{"compound": "NaK2Sb", "space_group": "F-43m, #216", "system": "element: Na", "method": "PBEsol, harmonic", "Na RMS thermal displacement per Cartesian direction at 298 K from PBEsol [Å]": 0.204}